First-principles data

Calculations on LaLuO3 (perovskite) (epitaxial (001) film, -2% in-plane biaxial strain, P21/m symmetry) with r2SCAN+rVV10 (remark: not checked against measurements) yield a mean distance between lanthanum and its coordinating neighbours of 2.475 angstrom, a min. La bond length of 2.347 angstrom, an effective number of neighbours coordinating lanthanum of 5.9, a maximum deviation of lanthanum from its ideal crystallographic position of 0.30 angstrom, a mean distance between lutetium and its coordinating neighbours of 2.171 angstrom and a min. Lu bond length of 2.142 angstrom.